Simulation summary

Calculations on a tantalum atom occupying a silicon lattice site (TaSi) in 4H-SiC (P6₃mc, #186) (at a cubic (k) Si lattice site, total spin moment 0 μB in the +1 charge state and 1 μB in the 0 charge state) with HISS (remark: such values missed their lab check) yield a vertical emission energy if radiative (electron capture at charge +1) of 0.53 eV, a vertical photoionization energy (electron release from charge 0) of 1.31 eV, a vertical emission energy if radiative (hole capture at charge 0) of 2.37 eV and a vertical photoionization energy (hole release from charge +1) of 3.15 eV.
Calculations on (cyclopentadienyl)trimethoxohafnium adsorbed on Si(100)-(2×1), with one H on each dimer atom (1.18 nm² cell) with r²SCAN+rVV10 (remark: not checked against measurements) yield a molecular adsorption energy (negative if bound) of -0.55 eV.
With HSE06, we obtain for Sc on C's site in C (Fd-3m) (remark: not checked against measurements) a highest stable charge of 1 e and a lowest stable charge of -1 e.
Calculations on the gas-phase dissociation BCl2(OSiMe3)⁻ → BCl(OSiMe3) + Cl⁻ with ωB97M-V//ωB97X-D3(BJ) (remark: not checked against measurements; the ion is at best metastable; a dipole-bound anion wouldn't show in this basis) yield a dissociation energy at 0 K of 1.36 eV.
With r²SCAN on r²SCAN+rVV10 geometries, we obtain for reacted HfCp2Cl2 (split into C10H10ClHf (on Ru) and Cl (on Ru)) on clean Ru(0001) surface (adsorbed at an areal density of 0.99/nm²) (remark: other products may be lower) a work function with the adsorbate of 3.39 eV.
With ωB97M-V//ωB97X-D3(BJ), we obtain for the gas-phase dipolar dissociation e⁻ + Ag(O₂CH) → Ag⁺ + O₂CH⁻ + e⁻ (remark: not checked against measurements) a thermochemical threshold energy at 0 K of 7.06 eV.
With r²SCAN+rVV10, we obtain for one Co atom on suspended single-layer 1H-WS₂ with a vacancy cluster of one W plus three nearest-neighbour S atoms, cut from the top face (as adsorbed, incident from above, supercell with 77 atoms in the sheet) a highest filled level relative to the vacuum (on the atom's side) of -5.71 eV and a lowest empty level relative to the vacuum (on the atom's side) of -5.26 eV.
Calculations on Al_Ru at the 35.4° Σ27 (1 4̄ 1)/(1̄1 4̄ 5) asymmetric GB in RuAl (CsCl structure) (antisite coverage 3.53 atoms/nm², most stable arrangement identified) with r2SCAN (remark: not checked against measurements) yield a segregation energy from a substitutional site in bulk RuAl (negative if bound) (mean per antisite atom) of -0.97 eV.